Simulation summary

r2SCAN meta-GGA gives monoclinic AgGeSiP3 (#8) a vibrational free energy (50 K) of 47 meV/atom, a vibrational free energy (100 K) of 44 meV/atom, a vibrational free energy (200 K) of 29 meV/atom, a vibrational free energy (298 K) of 6 meV/atom, a vibrational free energy (600 K) of -106 meV/atom and a vibrational free energy (1000 K) of -312 meV/atom. r2SCAN meta-GGA gives monoclinic strontium monofluorophosphate (#14) a vibrational free energy (50 K) of 80 meV/atom, a vibrational free energy (100 K) of 78 meV/atom, a vibrational free energy (200 K) of 67 meV/atom, a vibrational free energy (298 K) of 49 meV/atom, a vibrational free energy (600 K) of -39 meV/atom and a vibrational free energy (1000 K) of -209 meV/atom. r2SCAN meta-GGA predicts that h-ZrRuP (P-62m) has a vibrational free energy (50 K) of 40 meV/atom, a vibrational free energy (100 K) of 37 meV/atom, a vibrational free energy (200 K) of 23 meV/atom, a vibrational free energy (298 K) of -2 meV/atom, a vibrational free energy (600 K) of -118 meV/atom and a vibrational free energy (1000 K) of -331 meV/atom. r2SCAN meta-GGA gives Heusler ScPd2Al (#225) a vibrational free energy (50 K) of 29 meV/atom, a vibrational free energy (100 K) of 24 meV/atom, a vibrational free energy (200 K) of 3 meV/atom, a vibrational free energy (298 K) of -30 meV/atom, a vibrational free energy (600 K) of -172 meV/atom and a vibrational free energy (1000 K) of -419 meV/atom. r2SCAN meta-GGA predicts that orthorhombic Fr2TlF3 (#63) has a vibrational free energy (50 K) of 16 meV/atom, a vibrational free energy (100 K) of 7 meV/atom, a vibrational free energy (200 K) of -27 meV/atom, a vibrational free energy (298 K) of -73 meV/atom, a vibrational free energy (600 K) of -257 meV/atom and a vibrational free energy (1000 K) of -560 meV/atom. r2SCAN meta-GGA gives CsLiSeO4 (P31c) a vibrational free energy (50 K) of 65 meV/atom, a vibrational free energy (100 K) of 61 meV/atom, a vibrational free energy (200 K) of 46 meV/atom, a vibrational free energy (298 K) of 23 meV/atom, a vibrational free energy (600 K) of -84 meV/atom and a vibrational free energy (1000 K) of -280 meV/atom. r²SCAN+rVV10 gives orthorhombic antimony sulfobromide (#62) a vibrational free energy (50 K) of 26 meV/atom, a vibrational free energy (100 K) of 19 meV/atom, a vibrational free energy (200 K) of -6 meV/atom, a vibrational free energy (298 K) of -43 meV/atom, a vibrational free energy (600 K) of -198 meV/atom and a vibrational free energy (1000 K) of -463 meV/atom. r2SCAN meta-GGA predicts that AgSnTeO6 (C2/c) has a vibrational free energy (50 K) of 68 meV/atom, a vibrational free energy (100 K) of 67 meV/atom, a vibrational free energy (200 K) of 57 meV/atom, a vibrational free energy (298 K) of 40 meV/atom, a vibrational free energy (600 K) of -46 meV/atom and a vibrational free energy (1000 K) of -216 meV/atom. r²SCAN+U gives triclinic CuNi2TeO6 (#1) a vibrational free energy (50 K) of 67 meV/atom, a vibrational free energy (100 K) of 66 meV/atom, a vibrational free energy (200 K) of 59 meV/atom, a vibrational free energy (298 K) of 44 meV/atom, a vibrational free energy (600 K) of -38 meV/atom and a vibrational free energy (1000 K) of -202 meV/atom. r²SCAN+rVV10 predicts that tetragonal Cs4BiSbCl12 (#141) has a vibrational free energy (50 K) of 22 meV/atom, a vibrational free energy (100 K) of 15 meV/atom, a vibrational free energy (200 K) of -13 meV/atom, a vibrational free energy (298 K) of -53 meV/atom, a vibrational free energy (600 K) of -217 meV/atom and a vibrational free energy (1000 K) of -495 meV/atom. r2SCAN meta-GGA gives HfMn6Ge6 (P6/mmm) a vibrational free energy (50 K) of 37 meV/atom, a vibrational free energy (100 K) of 34 meV/atom, a vibrational free energy (200 K) of 19 meV/atom, a vibrational free energy (298 K) of -6 meV/atom, a vibrational free energy (600 K) of -126 meV/atom and a vibrational free energy (1000 K) of -343 meV/atom. r²SCAN+U gives monoclinic KLi3Fe(C2O4)3 (#15) a vibrational free energy (50 K) of 106 meV/atom, a vibrational free energy (100 K) of 104 meV/atom, a vibrational free energy (200 K) of 95 meV/atom, a vibrational free energy (298 K) of 79 meV/atom, a vibrational free energy (600 K) of 1 meV/atom and a vibrational free energy (1000 K) of -152 meV/atom. r2SCAN meta-GGA predicts that beta-sodium aluminate has a vibrational free energy (50 K) of 76 meV/atom, a vibrational free energy (100 K) of 75 meV/atom, a vibrational free energy (200 K) of 67 meV/atom, a vibrational free energy (298 K) of 53 meV/atom, a vibrational free energy (600 K) of -25 meV/atom and a vibrational free energy (1000 K) of -183 meV/atom. r²SCAN+rVV10 gives AsSeI (P21/c) a vibrational free energy (50 K) of 21 meV/atom, a vibrational free energy (100 K) of 13 meV/atom, a vibrational free energy (200 K) of -16 meV/atom, a vibrational free energy (298 K) of -56 meV/atom, a vibrational free energy (600 K) of -223 meV/atom and a vibrational free energy (1000 K) of -504 meV/atom. r2SCAN meta-GGA predicts that monoclinic Sr2PtTiO6 (#14) has a vibrational free energy (50 K) of 60 meV/atom, a vibrational free energy (100 K) of 58 meV/atom, a vibrational free energy (200 K) of 48 meV/atom, a vibrational free energy (298 K) of 29 meV/atom, a vibrational free energy (600 K) of -65 meV/atom and a vibrational free energy (1000 K) of -246 meV/atom. r²SCAN+rVV10 gives Mg(HSeO3)2·4H2O (C2/c) a vibrational free energy (50 K) of 175 meV/atom, a vibrational free energy (100 K) of 174 meV/atom, a vibrational free energy (200 K) of 166 meV/atom, a vibrational free energy (298 K) of 154 meV/atom, a vibrational free energy (600 K) of 91 meV/atom and a vibrational free energy (1000 K) of -37 meV/atom.